Computed values

PET-MAD-S 1.6+D3(BJ) (machine-learned potential) run on Li4Ga2Al2Se3S5 (space group P1, #1) finished: wavenumber of the lowest-lying optical phonon at the Brillouin zone centre (negative if imaginary) = 67.57 1/cm
DFT-PBEsol run on PbCd3S4 (space group Pm, #6) finished: wavenumber of the lowest-lying optical phonon at the Brillouin zone centre (negative if imaginary) = 23.59 1/cm
PET-OMAD-S (machine-learned potential) run on Mg2AgAlTe4 (space group I-42m) finished: wavenumber of the lowest-lying optical phonon at the Brillouin zone centre (negative if imaginary) = 40.36 1/cm
DFT-PBEsol run on NaCuSe (space group P63/mmc, #194) finished: wavenumber of the lowest-lying optical phonon at the Brillouin zone centre (negative if imaginary) = 48.90 1/cm
PET-OMAD-S (machine-learned potential) run on BaRhIrSn2 (space group I-4m2) finished: wavenumber of the lowest-lying optical phonon at the Brillouin zone centre (negative if imaginary) = 72.57 1/cm
PET-OMat-S (machine-learned potential) run on YAgAl (space group C2/m, #12) finished: wavenumber of the lowest-lying optical phonon at the Brillouin zone centre (negative if imaginary) = 74.36 1/cm
EAM (force field) run on ZrTa2W8 (space group C2/m, #12) finished: wavenumber of the lowest-lying optical phonon at the Brillouin zone centre (negative if imaginary) = 92.79 1/cm
PET-MAD-S 1.6 (machine-learned potential) run on CdHgSTe (space group P3m1), +1% biaxial strain in the (11-20) plane finished: wavenumber of the lowest-lying optical phonon at the Brillouin zone centre (negative if imaginary) = 28.97 1/cm
DFT-HSE06 run on PdPtNiGa (space group P4/nmm, #129) finished: wavenumber of the lowest-lying optical phonon at the Brillouin zone centre (negative if imaginary) = 69.74 1/cm
SG4 run on Cd3Hg3Se5Te (space group P3m1, #156) finished: wavenumber of the lowest-lying optical phonon at the Brillouin zone centre (negative if imaginary) = 15.80 1/cm
EAM (force field) run on Ta3W2Mo3 (space group Imm2, #44) finished: wavenumber of the lowest-lying optical phonon at the Brillouin zone centre (negative if imaginary) = 74.24 1/cm
PET-OMat-S (machine-learned potential) run on KNa4Br5 (space group Immm) finished: wavenumber of the lowest-lying optical phonon at the Brillouin zone centre (negative if imaginary) = 36.04 1/cm
PET-MAD-S 1.6 (machine-learned potential) run on Zn2OS (space group I-42d, #122) finished: wavenumber of the lowest-lying optical phonon at the Brillouin zone centre (negative if imaginary) = 101.3 1/cm
PET-OMAD-S (machine-learned potential) run on Hg4Be3Se2Te5 (space group R3m, #160) finished: wavenumber of the lowest-lying optical phonon at the Brillouin zone centre (negative if imaginary) = 15.32 1/cm
MACE-MPA-0 (machine-learned potential) run on GdSnO (space group P4/nmm, #129) finished: wavenumber of the lowest-lying optical phonon at the Brillouin zone centre (negative if imaginary) = 36.61 1/cm
MACE-MPA-0 (machine-learned potential) run on Cu3TlS6 (space group Cmmm, #65) finished: wavenumber of the lowest-lying optical phonon at the Brillouin zone centre (negative if imaginary) = 47.50 1/cm